When a nanosheet of GeBi2Se4 (R3m) (2-layer slab) is calculated with rev-vdW-DF2 (remark: doubtful: the k-mesh, or the interpolation on it, may be too coarse), the E_vac − E_F is 4.66 eV.
When a (110) slab of LiRh2As (Fm-3m) (film thickness 8.3 Å) is calculated with DFT (LDA), the E_vac − E_F is 4.35 eV.